First-principles data

* CmIBr2 (C2/m, no. 12): r2SCAN+rVV10 300 K effective density of valence-band states NV 4.9e+19 cm⁻³, E(VB) − E(VB−1) in the spin channel of the valence-band maximum 0.13 eV